formula  symmetry  case  theory  remark  result  observed
MoTiSe2Te2  P3m1  Br_Se center (next to 3 Ti), 1/8 substitution  r2SCAN+D3(BJ)  -  density of states within about 0.4 eV of the Fermi energy 0.359 states/eV per atom  -
MoFeB  P-62m  -  DFT-PBE  doubtful: it includes the strain energy of another functional's geometry  formation energy -0.38 eV/atom  -
Zn2SeTe  R3m  (11-20) facet, 4.1 Å slab  HSE06@PBE  -  calculated electronic band gap 3.29 eV  bulk ZnSe0.5Te0.5 (alloy, F-43m): band gap = 2.12 eV
Ta2NbN3  P-6  Ti_Nb center, 25% Ti-doped  DFT-PBE  -  density of states within about 0.4 eV of the Fermi energy 0.095 states/eV per atom  -
sulphur  P3_121  Sb_S center, 1/27 substitution  vdW-DF-cx  -  calculated widest DOS gap near the Fermi level EF 0.954 eV; calculated electronic gap between occupied and empty levels 0.713 eV  undoped S (Fddd): band gap = 2.5 eV
HfTiC2  P4/mmm  -  DFT-PBEsol  -  a 3.164 Å; c 4.458 Å  -
PdTeSe  P3m1  -  PET-OMat-S (machine-learned potential)  -  average volume per atom 22.8 Å³ per atom  -
strontium sulfite  P2_1/m  -  DFT-PBE  -  average volume per atom 14.8 Å³ per atom  -
CdZnGeO4  Imma  -  DFT-PBEsol  -  a 5.983 Å; cell length b 6.080 Å; c 8.899 Å; density ρ 6.451 g/cc; mean nearest-neighbor separation 1.966 Å; average distance from Cd to its 4 nearest neighbors 2.142 Å  -
Pt2Ni2SiGe3  Pm  Ge_Ni× center (next to 4 Ge, 4 Pt and 2 Si), 32-atom supercell  r2SCAN+rVV10  -  density of states within about 0.4 eV of the Fermi energy 0.344 states/eV per atom  -
wurtzite indium(III) nitride  -  (10-10) facet, 9.2 Å slab  DFT (LDA)  -  calculated direct gap Eg,dir 0.325 eV  bulk InN (wurtzite, P63mc): band gap = 0.7 eV (298 K, approximate)
thortveitite-type indium germanate  -  (110) facet, 10.5 Å slab  DFT-PBEsol  -  electron affinity χ 5.76 eV  -